{"formula": "Sc4GeS2", "sg": "P21/m", "case": "neutral Sc-on-Ge antisite, 28-atom cell", "xc": "HSE", "electronic density of states near the Fermi level (within about 0.4 eV) [states/eV per atom]": 0.447}
{"formula": "Ir3CoSi2", "sg": "Pmc2_1", "xc": "GGA-PBEsol", "electronic density of states near the Fermi level (within about 0.4 eV) [states/eV per atom]": 0.650, "spin polarization ratio near the Fermi energy [%]": -4.12, "Voigt–Reuss–Hill shear modulus [GPa]": 110.7, "Young's modulus (Voigt–Reuss–Hill average) [GPa]": 293.8, "maximum site-projected spin moment [μ_B]": 0.460, "Poisson's ratio from the Hill-averaged bulk and shear moduli": 0.328}
{"formula": "Sr3Ga8", "sg": "C2/m", "xc": "HISS", "electronic density of states near the Fermi level (within about 0.4 eV) [states/eV per atom]": 0.277}
{"formula": "Ti3Ge", "sg": "I4/mmm", "xc": "HSE12", "electronic density of states near the Fermi level (within about 0.4 eV) [states/eV per atom]": 0.585}
{"formula": "YAu2Al4Si", "sg": "P4/nmm", "xc": "r2SCAN-L", "electronic density of states near the Fermi level (within about 0.4 eV) [states/eV per atom]": 0.219}
{"formula": "Nb7Mo5", "sg": "Cmmm", "xc": "HISS", "electronic density of states near the Fermi level (within about 0.4 eV) [states/eV per atom]": 0.712}
{"formula": "InSnSb2", "sg": "R-3m", "case": "Ga substituting for In, 1 in 7", "xc": "r2SCAN+SOC", "electronic density of states near the Fermi level (within about 0.4 eV) [states/eV per atom]": 0.483}
{"formula": "Sr3CoZnO6", "sg": "R-3c", "case": "Cu substituting for Zn, 1 in 4", "xc": "r²SCAN", "remark": "doubtful: the cells may differ in a second way, such as a distortion that only some of them made, so their differences needn't come from the stated change", "electronic density of states near the Fermi level (within about 0.4 eV) [states/eV per atom]": 0.094, "spin polarization ratio near the Fermi energy [%]": -91.14, "maximum site-projected spin moment [μ_B]": 0.868}